With MS-B86bl, we obtain for the YRhPO (100) surface (space group P4/nmm, tetragonal) (thickness t = 5.9 Å) a workfunction of 3.9 eV.
Calculations on the Ba<sub>3</sub>In<sub>4</sub>Ge<sub>2</sub> (010) surface (space group C2/m, monoclinic) (thickness t = 9.5 Å) with HISS (remark: doubtful: it includes the strain energy of another functional's geometry) yield a surface energy σ of 0.7 J/m^2.
With GGA-PBEsol, we obtain for Zr2Ti2Si3GeTe4 (space group Fmm2) a volumetric mass density of 6.633 g cm⁻³, an average distance from each atom to its closest neighbor of 2.720 Å, a lattice parameter along the a axis of 7.316 Å, a length of lattice vector b of 7.318 Å, a cell length c of 17.69 Å and an average nearest-neighbor distance around Ge (CN = 8) of 2.673 Å.
With r2SCAN meta-GGA, we obtain for Sc<sub>4</sub>InGaN<sub>2</sub> (space group P-6m2, hexagonal) a lattice parameter along the a axis of 3.247 Å, a cell length c of 14.40 Å, a volumetric mass density of 4.955 g cm⁻³, an average distance from each atom to its closest neighbor of 2.430 Å and a closest atom–atom distance of 2.216 Å.
With HSE06 hybrid DFT, we obtain for the Co<sub>2</sub>Ni<sub>2</sub>InSb (11-20) surface (space group P-6m2, hexagonal) (thickness t = 6.4 Å) (remark: not the ground state) a computed band gap E<sub>g</sub> of 0.0 eV.
Calculations on Li<sub>2</sub>AuSn<sub>2</sub> (space group Fddd, orthorhombic) with HISS yield an average DOS within approximately ±0.4 eV of the Fermi level of 0.207 states/eV per atom.
Calculations on a nanosheet of ZrSn<sub>3</sub>S<sub>7</sub>Se (space group Pm, monoclinic) (1-layer) with HSE06+D3 yield an average electron effective mass of 0.34 m_0.
Calculations on Ta<sub>8</sub>CrMo<sub>11</sub>C<sub>8</sub>N<sub>12</sub> (space group P3m1, trigonal) with PBEsol+DMFT yield a largest lasting magnetic moment of any d shell in the paramagnetic regime of 0.317 Bohr magnetons and a max. instantaneous d moment of 1.976 Bohr magnetons.
With HSE12s, we obtain for the (100) surface of Ta5Co (space group C2/m) (14.4 Å film) a workfunction of 4.0 eV.
With r2SCAN meta-GGA, we obtain for a neutral S-on-Se antisite in MgZn<sub>2</sub>S<sub>2</sub>Se (space group Cm, monoclinic) (simulation box of 36 atoms) an average nearest-neighbor outward relaxation at the defect site of -0.088 Å and a maximum host-atom displacement of 0.099 Å.
Calculations on Nb<sub>2</sub>Ru<sub>2</sub>Al (space group C2/m, monoclinic) with r2SCAN meta-GGA yield a length of lattice vector b of 5.431 Å, a cell length c of 4.258 Å, a volumetric mass density of 8.450 g cm⁻³, an average distance from each atom to its closest neighbor of 2.566 Å and an average nearest-neighbor distance around Ru (CN = 10) of 2.709 Å.
Calculations on Hf<sub>3</sub>NbAg<sub>4</sub>Ge<sub>8</sub> (space group I4mm, tetragonal) with r2SCAN meta-GGA yield a ΔE<sub>f</sub> of -0.3 eV/atom.